Simulation summary

compound & space group & system & theory & remark & result \\
\hline
rhombohedral Nb2W5 & R-3m & - & OFR2 & - & calculated E_gap 0.00 eV \\
triclinic ZnAl2SeTe3 & P1 & ε = -2.25% along [001], all other strain components zero & DFT (r2SCAN) & - & E(ε) − E(0) 3.610 meV/atom; uniaxial stress (tension positive) -1.788 GPa \\
Mg2PtO4 & Cmmm & - & DFT (PBEsol) & doubtful: two programs disagree under PBEsol & effective mass of electrons 0.75 mₑ \\
MgPb4Te2S2Se & C2/m & - & DFT (LDA) & - & formation enthalpy -0.58 eV atom⁻¹ \\
rhombohedral ordered Cd0.75Hg0.25Se & R3m & at the lattice parameters of Cd3HgS4 & DFT (r2SCAN) & - & mean nearest-neighbor separation 2.548 Å; average Se-site bond length (4 nearest neighbors) 2.551 Å \\
orthorhombic YSc2InN4 & Cmmm & (001) biaxial strain, ε = +1% & hybrid DFT (HSE06) & - & calculated smallest direct gap 1.866 eV; E(ε) − E(0) 3.033 meV/atom; mean biaxial stress (tension positive) 4.112 GPa \\
orthorhombic FeSeS & Pmn2_1 & strained +0.75% in shear between [010] and [001] & DFT (r2SCAN) & - & E(ε) − E(0) 0.338 meV/atom; shear component of the stress tensor 0.969 GPa \\
Be3ZnCd2S4Se2 & P1 & - & PET-OMAD-S (machine-learned potential) & - & formation enthalpy -0.82 eV atom⁻¹ \\
Ti4MoCo3 & P4/mmm & - & r2SCAN+rVV10 & doubtful: a missing or small moment may come from starting with too little spin, or none & formation enthalpy -0.24 eV atom⁻¹ \\
triclinic TiAuCl6 & P-1 & - & HSE06+D3(BJ) & - & highest spin moment of any atom 0.446 μB \\
Rb2LiOCl & P4/mmm & - & HSE12s & - & calculated smallest direct gap 3.752 eV \\
trigonal potassium hexahydridosilicate & - & - & DFT (r2SCAN) & - & effective mass of electrons 0.44 mₑ \\
hexagonal CaHSCl & P6_3mc & - & DFT (r2SCAN) & - & atomic volume 23.9 A^3/atom \\
PdAl2 & Fm-3m & +1.2% biaxial strain in the (001) plane & PET-MAD-S 1.6 (machine-learned potential) & - & E(ε) − E(0) 1.883 meV/atom; mean biaxial stress (tension positive) 1.513 GPa \\
tetragonal MgBePb2As4 & I-4 & - & SevenNet-l3i5 (machine-learned potential) & - & K0 50 GPa \\
trigonal HfZr2SiC4 & P3m1 & - & DFT (LDA) & doubtful: it includes the strain energy of another functional's geometry & formation enthalpy -0.08 eV atom⁻¹ \\
tetragonal ordered ZnZr0.5Ti0.5 & P4mm & - & DFT (r2SCAN) & - & room-temperature resistivity 54.4 micro-ohm cm \\
CuNiZn2 & P4/mmm & - & r2SCAN+rVV10 & - & electronic density of states near the Fermi level (within about 0.2 eV) 0.408 states/eV per atom; Fermi velocity averaged over the Fermi surface 6.735 10⁵ m/s \\
Pt3S5O & R3 & - & TASK & doubtful & effective mass of electrons 0.57 mₑ \\
CuF3 & R-3c & -2.4% biaxial strain in the (10-10) plane & DFT (r2SCAN) & without LO-TO splitting & top zone-centre optical mode 601 cm-1 \\
CaIr2As2 & I4/mmm & on the lattice of SrIr2As2 & PET-MAD-S 1.6 (machine-learned potential) & without LO-TO splitting & top zone-centre optical mode 249 cm-1 \\
cubic germanium(IV) fluoride (GeF4) & I-43m & - & r2SCAN+D3(BJ) & without LO-TO splitting & top zone-centre optical mode 753 cm-1 \\
cubic LiAgS & F-43m & - & SCAN0 & - & calculated smallest direct gap 2.267 eV \\
orthorhombic tungsten diboride (WB2) & Pmmn & - & DFT (PBEsol) & - & formation enthalpy -0.39 eV atom⁻¹ \\
tetragonal In4N2PAs & I-4 & (001) biaxial strain, ε = +3% & hybrid DFT (HSE06) & - & calculated E_gap 0.17 eV \\
trigonal Mo2Ru3Ni & P3m1 & strained +2.25% in shear between [11-20] and [1-100] & PET-OMat-S (machine-learned potential) & - & minimum optical phonon frequency ω_min at the Γ point (imaginary modes negative) 65.26 cm-1 \\
tetragonal Ga2AlAs3 & I-4m2 & +2% (001) biaxial strain, out-of-plane dimension fixed & DD-RSH-CAM & - & calculated E_gap 1.26 eV \\
rhombohedral CdHgBe5S7 & R3m & - & hybrid DFT (HSE06) & - & calculated smallest direct gap 2.264 eV \\
orthorhombic Ti4CoCuAl4 & Amm2 & - & SevenNet-l3i5 (machine-learned potential) & - & K0 124 GPa \\
BaAg2SiSe2S2 & Fmm2 & - & AM05 & - & formation enthalpy -0.80 eV atom⁻¹ \\
rhombohedral ordered In0.8Al0.2As0.6Sb0.4 & R3m & (0001) biaxial strain, ε = -1.5% & DFT (PBEsol) & - & atomic volume 29.0 A^3/atom \\
PdIn4Sb & C2/m & - & DFT (r2SCAN) & - & calculated E_gap 0.00 eV \\